Calculated properties

1. monoclinic Ba2YCoO5 (P21): r2SCAN+U mean Bader atomic volume of barium 23.2 Å^3, mean Bader atomic volume of yttrium 12.7 Å^3, mean Bader atomic volume of cobalt 10.1 Å^3, mean Bader atomic volume of oxygen 15.7 Å^3